Calculated properties

- a Si dangling bond (backed by three O) with added H near the interface of SiO2 on Si(110) (model 2), 3.5 Å into the amorphous SiO2 from interface 1: r2SCAN (remark: one site in one model; shallow levels aren't counted; a lower structure may be missing) thermodynamically stable charge state across the entire band gap of Si 0.00 e